First-principles data

Compound; Space group; Functional; Result
CaZn2Ge2; I4/mmm; r²SCAN; "flat-surface solar absorptance 48 %; plasmonic figure of merit −ε′/ε″ at 633 nm 0.00; spectral reflectance at 633 nm 52 %; light transmittance τv for a 10-nm-thick layer 17 %"
LiRh2P; Fm-3m; PBEsol, Reuss's bound at 300 K; BR (300 K, PBEsol) 203.3 GPa
monoclinic C2O6Y2; No. 12; r²SCAN; E_f -2.60 eV/atom
tetragonal barium tin germanide BaSnGe3; No. 107; r²SCAN; "density 6.07 g/cm³; signed distance to the hull of all other phases (positive above) 148 meV atom⁻¹; cohesive energy 3.64 eV/atom; D(EF) 0.39 per eV per atom"
hexagonal lithium calcium antimonide LiCaSb; No. 186; GGA-PBEsol; atomic volume 23.7 Å3/atom
trigonal potassium vanadium oxide K3V5O14; No. 157; r²SCAN; "density 2.98 g/cm³; cohesive energy 5.50 eV/atom"
CaIn2Te4; Cccm; r2SCAN+rVV10; E_f -0.82 eV/atom
LuInGa2O6; Cm; r²SCAN; calculated Eg 2.77 eV